r²SCAN predicts that interstitial hydrogen near the HfO2/Ge(001) heterointerface (0.2 Å into the amorphous HfO2 from interface 1, the upper (001) face of Ge against HfO2, bonded to 1 O at charge +1, bonded to 1 O at charge -1) (remark: one site in one model; one charge is only metastable; includes a wider rearrangement of the stack; the H stays a proton, with its electrons on the stack's own atoms; not converged with the cell's size; the same calculation in HSE06 missed its lab check) has an ε(+1/0) − E_VBM, Ge of 0.65 eV and an ε(+1/-1) − E_VBM, Ge of 0.45 eV.